compound & space group & system & theory & result & lab value \\
\hline
rhombohedral AlBN₂ & No. 160 & [1-100]–[0001] shear strain: +1.5% & GW (G₀W₀@PBEsol) & theoretical minimum direct band gap 5.138 eV & - \\
tetragonal Ga₂STe₂ & No. 109 & in the unit cell of In₂STe₂ & DFT-HSE06 & theoretical minimum direct band gap 1.206 eV & - \\
tetragonal SnIn₂S & No. 122 & (001) biaxial strain, ε = -1.5% & DFT-HSE06 & theoretical minimum direct band gap 0.354 eV; elastic strain energy 2.850 meV per atom; mean in-plane stress σ∥ (positive = tensile) -0.946 GPa & - \\
trigonal Cs₃Cl₂I & No. 164 & - & DFT-HSE06 & theoretical minimum direct band gap 4.886 eV & - \\
LaGaIn2O6 & R-3 & - & GW (G₀W₀@r2SCAN) & theoretical minimum direct band gap 4.257 eV & - \\
hexagonal AgBaP & No. 194 & - & DFT-HSE06 & theoretical minimum direct band gap 1.149 eV & - \\
tetragonal Ga₄ScN₅ & No. 119 & in the unit cell of ScAl₄N₅ & DFT (LDA) & theoretical minimum direct band gap 2.473 eV & - \\
orthorhombic Ga₄InAs₂Sb₃ & No. 44 & - & HISS & theoretical minimum direct band gap 0.843 eV; direction-averaged hole mass mh (harmonic mean) 0.116 m_e & - \\
trigonal SnGeSi₄ & No. 156 & pressurized to 4 GPa & DFT-HSE06 & theoretical minimum direct band gap 1.016 eV & - \\
tetragonal BTO & - & - & DFT-PBEsol & theoretical minimum direct band gap 2.219 eV & smallest direct gap = 3.13 eV (tetragonal, single crystal, 298 K, from k^2 extrapolation, optical absorption edge) \\
In2Al2PSb3 & P3m1 & - & CAM-B3LYP & theoretical minimum direct band gap 2.536 eV & - \\
rhombohedral PbCdO₃ & No. 148 & - & DFT-HSE06 & theoretical minimum direct band gap 1.262 eV; direction-averaged hole mass mh (harmonic mean) 1.287 m_e & - \\